First-principles data

1. amorphous-phase InGaZnO4, Ga atom (bonded to 4 O; 3.73 Å from the defect) at an O vacancy holding two H (charge +2; as one H on metal and a hydroxyl; the missing O was bonded to 1 In and 2 Ga; nearest metals Ga at 1.9 Å, Ga at 2.1 Å, In at 2.3 Å, Zn at 2.9 Å and Zn at 3.1 Å): HSE06 on r2SCAN geometries (remark: such values missed their lab check; a learned potential made the glass; includes a lasting rearrangement of the glass; the sign means little, as η is near 1) gallium-71 quadrupolar coupling C_Q -6.9 MHz
2. amorphous-phase Ga2O3, Ga atom (bonded to 4 O; to 5 O without the defect; 2.28 Å from the defect) at an O vacancy holding one H (charge +1; as H on metal; the missing O was bonded to 3 Ga; nearest metals Ga at 1.8 Å, Ga at 2.0 Å, Ga at 2.3 Å, Ga at 3.1 Å and Ga at 3.2 Å): LAK on r2SCAN geometries (remark: such values missed their lab check; a learned potential made the glass) gallium-71 quadrupolar coupling C_Q 28.5 MHz
3. amorphous Ga-Zn-O with Ga:Zn = 1:5, Ga atom (bonded to 4 O; 3.33 Å from the defect) at interstitial H (charge -1; as a hydroxyl; nearest metals Zn at 2.5 Å, Zn at 2.6 Å, Zn at 2.7 Å, Zn at 3.0 Å and Zn at 3.0 Å): r2SCAN (remark: such values missed their lab check; a learned potential made the glass; it may ionize in a larger cell; metals trap two of the electrons, and in HSE06 such forms are almost never as stable as charge +1) gallium-71 quadrupolar coupling C_Q 13.5 MHz, EFG tensor asymmetry 0.89
4. a-InGaZnO (In:Ga:Zn = 1:3:2), Ga atom (bonded to 4 O; 3.50 Å from the defect) at an O vacancy holding one H (charge -1; as H on metal; the missing O was bonded to 2 In and 1 Ga; nearest metals In at 1.4 Å, In at 1.8 Å, Ga at 2.3 Å, Zn at 3.4 Å and Zn at 3.4 Å): r2SCAN (remark: such values missed their lab check; a learned potential made the glass; metals trap two of the electrons, and in HSE06 such forms are almost never as stable as charge +1) gallium-71 quadrupolar coupling C_Q -15.0 MHz, EFG tensor asymmetry 0.43
5. a-InGaZnO (In:Ga:Zn = 2:1:1), Ga atom (bonded to 4 O at 1.81 to 1.91 Å), defect-free, quenched sample 2: HSE06 on r2SCAN geometries (remark: such values missed their lab check; a learned potential made the glass) gallium-71 quadrupolar coupling C_Q -23.6 MHz